{"compound": "KCdCrO3", "space_group": "P3m1", "system": "start: HSE06", "method": "G0W0 from HSE06", "HSE06+G0W0 band gap [eV]": 4.03, "G0W0/HSE06 lowest spin-allowed direct bandgap [eV]": 4.04, "CBM spin splitting ΔE_CBM (G₀W₀/HSE06) [eV]": 0.13, "splitting between majority- and minority-spin valence band edges in HSE06-based G0W0 [eV]": 0.00}
{"compound": "tetragonal Pd6CdAl intermetallic", "space_group": "#123", "method": "DFT-r2SCAN", "enthalpy of formation [eV/atom]": -0.46}